Simulation summary

According to r²SCANh, KMo<sub>2</sub>O<sub>5</sub> (Immm) has a calculated energy band gap of 0.00 eV.